Simulation summary

We ran PBEsol+DMFT on a $\mathrm{Cr_{Ge}}$ center in orthorhombic CuGeO$_{3}$ (#51) (1/6 substitution) (remark: not the ground state) and found that its largest paramagnetic-state d-shell local moment at long times is 1.881 Bohr magnetons and its largest instantaneous d-shell magnetic moment is 2.251 Bohr magnetons.
We ran PBEsol+DMFT on Mg3Sc2Co2 (P2/m) and found that its largest paramagnetic-state d-shell local moment at long times is 0.267 Bohr magnetons, its largest instantaneous d-shell magnetic moment is 1.425 Bohr magnetons and its quasi-particle mass in units of the bare band mass is 1.335.
When the Cr-Mn-Rh compound Cr$_{5}$MnRh$_{6}$ (#65) is calculated with PBEsol+DMFT (remark: not the ground state), the largest paramagnetic-state d-shell local moment at long times is 2.385 Bohr magnetons and the largest instantaneous d-shell magnetic moment is 2.985 Bohr magnetons.
When a $\mathrm{Al_{Zn}}$ center in Ir-Co-Zn compound Ir$_{2}$CoZn (#8) (1/9 substitution) is calculated with PBEsol+DMFT, the largest paramagnetic-state d-shell local moment at long times is 0.977 Bohr magnetons and the largest instantaneous d-shell magnetic moment is 1.677 Bohr magnetons.
When a neutral $\mathrm{Mo_{i}}$ center in WMo$_{3}$C$_{2}$ (tungsten molybdenum carbide) (#3) (supercell of 24 atoms) is calculated with PBEsol+DMFT, the largest paramagnetic-state d-shell local moment at long times is 0.108 Bohr magnetons and the largest instantaneous d-shell magnetic moment is 1.746 Bohr magnetons.
We ran PBEsol+DMFT on a neutral $\mathrm{V_{Na}}$ center (site 1 of 2) in Na$_{2}$LiRhCl$_{6}$ (sodium lithium rhodium chloride) (#146) (supercell of 30 atoms) and found that its largest paramagnetic-state d-shell local moment at long times is 0.000 Bohr magnetons and its largest instantaneous d-shell magnetic moment is 1.101 Bohr magnetons.
When the Ni-Cu-Sn compound NiCuSn$_{4}$ (#123) is calculated with PBEsol+DMFT, the largest paramagnetic-state d-shell local moment at long times is 0.044 Bohr magnetons and the largest instantaneous d-shell magnetic moment is 0.950 Bohr magnetons.
We ran PBEsol+DMFT on In substituting for Sn in RbCrSnSe4 (Pm) (1 in 4) and found that its largest paramagnetic-state d-shell local moment at long times is 3.231 Bohr magnetons and its largest instantaneous d-shell magnetic moment is 3.446 Bohr magnetons.